Computed values

1. LaSi$_2$TaO$_8$ in I$\bar{4}$, neutral tantalum-on-silicon antisite (TaSi) (site 2 of 2), calculated in a cell of 24 atoms: LMBJ calculated largest energy gap near the Fermi level 3.719 eV, calculated electronic gap between occupied and empty levels 0.000 eV
2. MoPt2 in Immm: DFT-PBEsol electronic DOS in a window of about ±0.2 eV centered on the Fermi energy 0.612 states/eV per atom, average Fermi velocity 5.329 10⁵ m/s
3. (100) RhCs$_4$O$_4$ surface in I4/m, d$_{slab}$ = 4.3 Å: DFT-PBEsol (remark: not the ground state) highest spin moment of any atom 1.328 μB
4. CdHg$_2$Ti in P4/mmm, neutral cadmium vacancy (VCd), calculated in a cell of 32 atoms: DFT-PBEsol electronic DOS in a window of about ±0.4 eV centered on the Fermi energy 0.862 states/eV per atom, spin polarization near E$_F$ -0.63 %, net spin magnetization integrated over the cell 6.281 μB, highest spin moment of any atom 0.739 μB